Crystal; Space group; System; lab value; Theory; Remark; Result
CsKPdSi2; P3m1; on the lattice of CsRbPdSi2; -; LDA; doubtful; hole mass (harmonic mean over directions) 0.674 m_e
monoclinic Ca8Ni3Pt; Pm; -; -; r²SCAN; -; "density 3.263 g/cm³; mean distance to the nearest neighbour 2.747 Å; lattice constant a 5.969 Å; lattice constant b 4.047 Å; lattice constant c 14.57 Å; β of the conventional cell 90.05 °"
orthorhombic MoCoGe; Pnma; P = 6 GPa; -; WC; -; calculated band gap 0.00 eV
tetragonal HgIrLi2; I4/mmm; -; -; PET-OMat-S (machine-learned potential); -; "shear modulus (Hill average) 36.28 GPa; Young's modulus (Hill average) 95.46 GPa; elastic constant C11 143.8 GPa; elastic constant C12 118.8 GPa; elastic constant C13 60.62 GPa; elastic constant C33 83.46 GPa"
orthorhombic RuGe3O8; Immm; -; -; MS2; -; net magnetic moment 0.17 μB/atom
hexagonal Fe2Si; P-62m; P = 1.5 GPa; -; PBEsol+DMFT; -; "largest lasting moment of a d shell in the paramagnet 1.122 μB; largest instantaneous moment of a d shell 1.998 μB; mass enhancement of the quasiparticles 2.308"
orthorhombic Sc2Zn5In; Amm2; -; -; PBEsol; -; formation energy -0.30 eV/atom
tetragonal Sc4ZrCd5; P4/mmm; in the Sc4ZrZn5 lattice; -; BEEF-vdW; -; density of states within about 0.2 eV of the Fermi level 1.124 states/eV per atom
orthorhombic LaYAl2O6; Imm2; P = 12 GPa; -; SevenNet-0 (machine-learned potential); -; volume 10.2 Å³/atom
orthorhombic CdZnTe2; Pna21; -2.4% strain applied along the [001] axis; -; BLYP+D3(BJ); -; calculated band gap 0.98 eV
HfMo2CrN4; P3m1; -; -; HSE06; -; net magnetic moment 0.31 μB/atom
tetragonal AgGaS2; P-4m2; in the AgGaSe2 lattice; unstrained AgGaS2 (chalcopyrite, I-42d): band gap 2.7 eV (298 K); HSE06; -; calculated smallest direct gap 1.388 eV
rhombohedral W5Al2C3; R-3m; -; -; r²SCAN; -; "lattice constant a 3.023 Å; lattice constant c 48.43 Å; density 13.12 g/cm³; mean distance to the nearest neighbour 2.252 Å; shortest distance from C to its first shell of neighbours 2.103 Å; longest distance from C to its first shell of neighbours 2.181 Å"
rhombohedral Ga4Te2SeS; R3m; -; -; r2SCAN+D3(BJ); -; formation energy -0.53 eV/atom
Fe2Co3; P3m1; -2% uniaxial strain along [0001]; -; CHGNet 0.3.0 (machine-learned potential); -; "energy relative to the unstrained cell 1.643 meV/atom; uniaxial stress, positive in tension -2.801 GPa"
CaV2In4; I4/mmm; on the lattice of CaTi2In4; -; LDA; -; net magnetic moment 0.11 μB/atom
orthorhombic Pt2FeSi; Fmmm; -; -; PBEsol+DMFT; -; "largest lasting moment of a d shell in the paramagnet 2.000 μB; largest instantaneous moment of a d shell 2.436 μB"
monoclinic VPtGe; P21/m; -; -; r²SCAN; -; volume 14.5 Å³/atom
triclinic C10H8BrNO2S; P-1; -; -; HISS; -; calculated band gap 4.96 eV
rhombohedral LaTlSe2; R-3m; -; -; PBEsol; -; formation energy -1.39 eV/atom
orthorhombic K2Cu2TiSe4; C222; -; -; SevenNet-l3i5+D3(BJ) (machine-learned potential); -; volume 23.2 Å³/atom
Nb3WAl2C2; P3m1; -; -; LDA; doubtful: it includes the strain energy of another functional's geometry; formation energy -0.46 eV/atom
cubic LuV4Cu3O12; Im-3; -; -; PET-OMat-S (machine-learned potential); without LO-TO splitting; highest zone-center phonon frequency 610 cm-1
Mn6ZnSnN2; P4/mmm; -; -; HSE06; -; net magnetic moment 2.21 μB/atom
Fe2Co4Si3Ge; Pmm2; +2% uniaxial strain along [001]; -; PBEsol; -; "density of states within about 0.2 eV of the Fermi level 0.753 states/eV per atom; spin polarisation near the Fermi level -25.87 %; largest spin moment on one atom 1.984 μB; energy relative to the unstrained cell 3.721 meV/atom; uniaxial stress, positive in tension 5.315 GPa"
VFe2Al; Fm-3m; -0.5% biaxial strain in the (001) plane; -; LDA; -; volume 10.8 Å³/atom
monoclinic Ni2BiSbAs2; P21; -; -; r²SCAN; -; volume 18.7 Å³/atom
orthorhombic Ni5Cu3; Cmmm; -; -; r²SCAN; -; volume 10.8 Å³/atom
tetragonal Eu4Sb2O; I4/mmm; ε_biax = +0.8% in the (001) plane; -; PBEsol; -; "spin polarisation near the Fermi level 98.52 %; largest spin moment on one atom 6.635 μB; energy relative to the unstrained cell 1.031 meV/atom; mean in-plane stress, positive in tension 0.922 GPa"
rhombohedral SnBiTe3; R-3; -; -; rev-vdW-DF2; -; volume 35.5 Å³/atom
orthorhombic TaTi3C2Si2; Pmm2; P = 6 GPa; -; OFR2; doubtful: the average over energy may be far from the value at the Fermi level itself, and can even change the other way; density of states within about 0.2 eV of the Fermi level 0.511 states/eV per atom
hexagonal Zr3NbMg2C2; P-6m2; -; -; PBEsol+DMFT; -; calculated band gap 0.00 eV